We ran BLYP on Bi substituting for Nb in Nb2C (P-3m1) (1 in 18) (remark: doubtful: it includes the strain energy of another functional's geometry) and found that its substitutional energy is 4.45 eV.

When bismuth incorporated on the cadmium sublattice in ordered Cd₀.₂Hg₀.₄Zn₀.₄S (R3m, #160) (1 in every 4 substituted) is calculated with MS-PBEl (remark: doubtful: it includes the strain energy of another functional's geometry), the substitutional energy is 2.32 eV.

When gallium incorporated on the indium sublattice in Sc₁₀In₃Te₃ (P-62m, #189) (1 in every 6 substituted) is calculated with HSE, the substitutional energy is -0.45 eV.

We ran r²SCAN on ruthenium incorporated on the hafnium sublattice in HfSe₃ (P2₁/m, #11) (1 in every 8 substituted) (remark: doubtful: it includes the strain energy of another functional's geometry) and found that its substitutional energy is 4.72 eV.

We ran vdW-DF-cx on carbon incorporated on the selenium sublattice in Cu₂ZnSnSe₄ (I-42m, #121) (1 in every 16 substituted) (remark: doubtful: it includes the strain energy of another functional's geometry) and found that its substitutional energy is 3.61 eV.

We ran GGA-PBEsol on rhodium incorporated on the platinum sublattice in CuPtF₆ (R-3, #148) (1 in every 4 substituted) and found that its substitutional energy is -1.01 eV.

We ran optB88-vdW on Ta substituting for Nb in Nb3S4 (P63/m) (1 in 12) (remark: doubtful: it includes the strain energy of another functional's geometry) and found that its substitutional energy is 0.34 eV.

When oxygen incorporated on the hydrogen sublattice in a sheet of LuHCl (1 in every 8 substituted) is calculated with SevenNet-0 (machine-learned potential), the substitutional energy is -4.80 eV.